DFT results

Compound, Symmetry, Case, Method, Result
B2CN2, R3m, -, r2SCAN, theoretical bandgap energy 4.52 eV
(110) CsCl-type LaTe surface, -, -, PBE, workfunction 2.71 eV
ThAgAu2, Fm-3m, -, r2SCAN, volume 21.9 Å³ per atom
CuLaBaO4, I4mm, Va_O×, PBEsol, vacancy-induced change in total magnetic moment 0.00 μ_B